DFT results

Formula	Symmetry	System	Theory	Remark	Result	experimental value
Ru2AlGe	P4/mmm	-	DFT (PBEsol)	-	S-wave velocity of the polycrystalline material 3.425 km s⁻¹; Debye temperature from elastic constants 481.6 K	-
ZrSiO4	I41/amd	-	PET-OMat-S+D3(BJ) (machine-learned potential)	-	κl,avg (300 K) 19.36 W/(m K); κL perpendicular to c at 300 K 17.97 W/(m K); c-axis lattice thermal conductivity at 300 K 22.16 W/(m K); mean phonon thermal conductivity κph at 300 K, excluding phonon-isotope scattering 19.75 W/(m K)	thermal conductivity = 5.02 W/(m K) (zircon, ceramic, 298 K), thermal conductivity = 0.0401 W/(cm K) (zircon, single crystal, in the basal plane, 318.7 K, natural crystal with some impurity), thermal conductivity = 4.8 W/(m K) (zircon, along c, 298 K)
InAl3Sb2As2	R3m	-	vdW-DF2	-	arithmetic mean of the Voigt and Reuss shear moduli 26.79 GPa; polycrystalline Young's modulus (Hill) 66.37 GPa; elastic stiffness constant C11 81.79 GPa; elastic stiffness constant C12 24.52 GPa; elastic stiffness constant C13 19.51 GPa; elastic stiffness constant C33 90.56 GPa	-
SrAl2Te4	I422	-	DFT (PBEsol)	-	⟨ε∞⟩ 8.026; isotropically averaged refractive index n(λ → ∞) 2.833	-
Pb3HgTe4	C2/m	-	MGGAC	-	theoretical electronic band gap 0.27 eV	-
WRu2Co	P4/mmm	-	DFT (PBEsol)	-	orientationally averaged ρλ figure of merit 7.202 10⁻¹⁶ Ω m²; basal-plane ρλ 6.867 10⁻¹⁶ Ω m²; ρ0λ along c 7.983 10⁻¹⁶ Ω m²; Poisson's ratio (Hill) 0.274; longitudinal wave speed cL in a polycrystal 6.293 km s⁻¹; S-wave velocity of the polycrystalline material 3.513 km s⁻¹	-
Sc3SiC	Pm-3m	-	hybrid DFT (HSE06)	-	average DOS within approximately ±0.2 eV of the Fermi level 0.350 states/eV per atom	-
Ge5Si3	P-43m	-	PET-OMat-S (machine-learned potential)	-	average volume per atom 22.4 Å³ per atom	-
SrCrF6	R-3m	-	DFT (LDA)	-	net magnetic moment μ 0.25 μB per atom	-
Mg2SeTe	P4/mmm	-	DFT (PBEsol)	without LO-TO splitting	highest Γ-point phonon frequency 245 1/cm	-
WRu2Cu	Cmcm	-	r²SCAN+SOC	-	E_form 0.09 eV atom⁻¹	-
SrYAu2Zn2	C2/m	-	hybrid DFT (HSE06)	-	average DOS within approximately ±0.4 eV of the Fermi level 0.552 states/eV per atom	-
Cs2CaCd2S4	C2/m	+2.4% uniaxial strain along [100], other dimensions held	vdW-DF3-opt1	-	theoretical electronic band gap 1.81 eV	-
Ca2AuGa	Fm-3m	-	PET-OMat-S (machine-learned potential)	-	longitudinal wave speed cL in a polycrystal 3.214 km s⁻¹; S-wave velocity of the polycrystalline material 1.567 km s⁻¹; Debye temperature from elastic constants 180.8 K	-
Sc3AlSi2	Immm	-	optPBE-vdW	-	frequency of the lowest Γ-point optical mode (negative values denote imaginary frequencies) 144.0 1/cm	-
PtZnGe4N4	P42/mcm	-	DFT (r2SCAN)	-	mh* (harmonic average over directions) 1.837 m_e	-